DFT results

ScNi2P2 (I4/mmm)
functional: vdW-DF
density of states within about 0.2 eV of the Fermi energy: 0.306 states/eV per atom

RuPt6Pd (P4/mmm), neutral platinum vacancy (next to 2 Pd, 8 Pt and 2 Ru), relative to the pure elements, supercell of 32 atoms
functional: rev-vdW-DF2
remark: doubtful: it includes the strain energy of another functional's geometry
formation energy: 1.27 eV

Ba2F2BrI (P4mm), tellurium dopant on a bromine site, 1/4 substitution
functional: HSE06
calculated maximum bandgap in the neighbourhood of the Fermi energy: 3.036 eV
calculated E_gap (HOMO-LUMO): 1.312 eV
cell spin magnetic moment: 1 Bohr magnetons

CdGePAs (Cc)
functional: SevenNet-0 (machine-learned potential)
cell volume per atom: 24.7 Å³ per atom

Mg3CdSn2O8 (C2/m), In substituting for Sn, 1 in 4
functional: HLE17
calculated maximum bandgap in the neighbourhood of the Fermi energy: 2.257 eV
calculated E_gap (HOMO-LUMO): 0.250 eV

Zr2ZnIn (Pmmm), (110) surface, t_film = 5.0 Å
functional: WC
density of states within about 0.2 eV of the Fermi energy: 1.312 states/eV per atom

Ba2SeTe (R-3m), (11-20) surface, 19.0 Å film
functional: r2SCAN
valence band maximum below the vacuum level: 4.09 eV

CrZrCN (R3m), neutral nitrogen vacancy, relative to the pure elements, supercell of 28 atoms
functional: PET-OMat-S (machine-learned potential)
remark: not the ground state
formation energy: 2.02 eV

Ba2TiSnO6 (Pmm2), H substituting for O (site 2 of 5), 4.17% H
functional: PBEsol
remark: doubtful: the moment doesn't fit the electron count, so bands are partly filled on this k-mesh
cell spin magnetic moment: 0.556 Bohr magnetons
largest atomic spin magnetic moment: 0.132 Bohr magnetons

Sc4Ag2CuAl (R-3m)
functional: r2SCAN
calculated bandgap energy: 0.00 eV

hexagonal GeSb4Te7 (P-3m1), C substituting for Ge, 1 in 4
functional: rVV10
energy of substitution: 4.26 eV

MgHgZn2TeSe3 (P1)
functional: HSE06
calculated bandgap energy: 1.71 eV

BaAgSi, (11-20) surface slab, film thickness ~11 Å, plane indexed on the ordered lattice
functional: vdW-DF3-opt1
density of states within about 0.2 eV of the Fermi energy: 0.873 states/eV per atom

Y4N3 (Pm-3m)
functional: r2SCAN
lattice constant a: 4.899 angstrom

HfRhNi2 (P4/mmm), Ir substituting for Rh, 1 in 8
functional: r2SCAN
lattice constant a: 3.753 angstrom
cell parameter along the c axis: 3.838 angstrom
average nearest-neighbor distance at the 12-coordinate dopant site: 2.673 angstrom
volume change per atom: 0.154 %

Zr2TiN2 (C2/m), neutral N vacancy (next to 2 Ti and 4 Zr), 30-atom cell
functional: HSE06
density of states within about 0.4 eV of the Fermi energy: 0.342 states/eV per atom

IrRh2In3, (010) surface slab, ≈13-Å-thick layer, film plane {110} in the underlying cubic frame, outermost In exchanged for Zn
functional: SG4
electron work function: 4.65 eV

CdZn2SeTe2 (I-4m2), (100) surface, 6.4 Å film
functional: HSEsol
valence band maximum below the vacuum level: 5.72 eV

BaCuCrTe3 (P21/m), (010) surface, t_film = 6.3 Å
functional: HSE06
remark: doubtful: the k-points may have missed a band edge, or a crossing of bands
valence band maximum below the vacuum level: 4.07 eV

AgNCO (R-3), phosphorus dopant on a nitrogen site, 1/6 substitution
functional: r2SCAN
calculated E_gap (HOMO-LUMO): 1.063 eV

AuAsTe (Pca21), 2D sheet, N = 2 layers
functional: HSE06+D3
valence band maximum below the vacuum level: 4.99 eV

WRuNi2 (P4/mmm)
functional: HSE06
K_0: 295 GPa

Zr7TaC4N4 (Pm), neutral oxygen interstitial, supercell of 32 atoms
functional: r2SCAN
density of states within about 0.4 eV of the Fermi energy: 0.259 states/eV per atom

Ti5Ru4Zn (P4/mmm), (101) surface, t_film = 9.0 Å
functional: PET-OMat-S (machine-learned potential)
specific surface energy: 2.61 J m⁻²